gaseous Ca(NH2)2
functional: PBE0-D3(BJ)
R(Ca-N), central atom-ligand: 2.156 Å
intrinsic atomic orbital charge on the central Ca: 1.84 e
net Bader charge on the Ca center: 1.59 e

gaseous Ca(triaz)2, triaz: 1,3-diisopropyltriazenido
functional: PBE0-D3(BJ)
R(Ca-N), central atom-ligand: 2.328 Å
intrinsic atomic orbital charge on the central Ca: 1.63 e
net Bader charge on the Ca center: 1.61 e

gaseous Ca(NMe2)2
functional: PBE0-D3(BJ)
R(Ca-N), central atom-ligand: 2.145 Å
intrinsic atomic orbital charge on the central Ca: 1.87 e
net Bader charge on the Ca center: 1.55 e